Calculated properties

FeScF6 (Fm-3m)
functional: r2SCAN+U
average spin moment per Fe atom including induced moments: 5 Bohr magnetons

Y3FeGa3Ge2 (P-62m, #189)
functional: DFT (r2SCAN)
average spin moment per Fe atom including induced moments: 1.27 Bohr magnetons